| crystal | symmetry | functional | D(E) averaged from about 0.4 eV below to about 0.4 eV above EF [states/eV per atom] |
|---|---|---|---|
| monoclinic Ga2Y2S | C2/m | BEEF-vdW | 0.247 |